Computed values

cubic MoFeCoSi (F-43m) was studied in HSE06, where its calculated E_gap equals 0.00 eV. Within HSE06, Ni4GaGe3 (Im-3m) is found to have an average DOS within approximately ±0.2 eV of the Fermi level of 0.240 states/eV per atom, a VRH shear modulus G of 19.76 GPa, a Young's modulus (Voigt–Reuss–Hill average) of 56.88 GPa, an elastic constant C11 of 180.2 GPa, an elastic constant C12 of 144.9 GPa and an elastic constant C44 of 21.29 GPa. hexagonal Ta₄GaInC₂ (P-6m2) was studied in PET-OMat-S (machine-learned potential), where its VRH shear modulus G equals 102.3 GPa, its Young's modulus (Voigt–Reuss–Hill average) equals 257.6 GPa, its elastic constant C11 equals 300.7 GPa, its elastic constant C12 equals 106.2 GPa, its elastic constant C13 equals 125.1 GPa and its elastic constant C33 equals 287.3 GPa. Within r2SCAN, orthorhombic BiSbIn₂O₆ (Pmn2₁) is found to have a static dielectric constant κ of 28.0.